{"compound": "BeS", "space_group": "P42/mnm", "method": "hybrid DFT (HSE06)", "remark": "doubtful: it includes the strain energy of another functional's geometry", "energy relative to wurtzite [meV/atom]": 50.55}